Q: What does HSE06@PBE give for MoWTe4 (P-6m2) (+3% biaxial strain in the (0001) plane)?
A: The calculated bandgap is 0.87 eV.